* clean Rh(111), surface Rh atom (bonded to H and 9 Rh; level with the adsorbate-free surface's top heavy atom; one of 3 alike) beside reacted HI (split into I (on Rh) and H (on Rh)), coverage = 1.01/nm2: r²SCAN+rVV10 (remark: other products may be lower) r(Rh-H) 1.84 Å, lower end of the Rh–Rh bond-length range 2.64 Å, longest Rh-Rh bond distance 2.75 Å